DFT results

PBE run on ZnMgTe2 [Cm], Cm configuration, 54% heteroatomic pairs finished: formation energy per atom = -0.66 eV/atom